DFT results

According to DFT (PBEsol), Al2Ti6C [Fm-3m, cubic] has an atomic volume of 15.1 A^3/atom.
At the r2SCAN+D3(BJ) level, Hf2ZrS3Se3 [R3] shows an atomic volume of 23.8 A^3/atom.